Calculated properties

HSE06 on r²SCAN geometries predicts that an H atom (neighbours Zn at 1.64 Å (which has 3 O), Zn at 1.78 Å (4 O); nearest O at 2.50 and 2.72 Å) at an O vacancy holding one H (charge 0; as H on metal; the missing O was bonded to 1 Ga and 2 Zn; nearest metals Ga at 1.8 Å, Zn at 1.9 Å, Zn at 2.1 Å, Zn at 2.8 Å and Zn at 3.8 Å) in low-density a-InGaZnO4 model with ρ = 5.24 g·cm⁻³ (remark: a learned potential made the glass; it may ionize in a larger cell; this form is never the stable one in HSE06) has a s-projected atomic spin population (PAW sphere) of 0.023 electrons.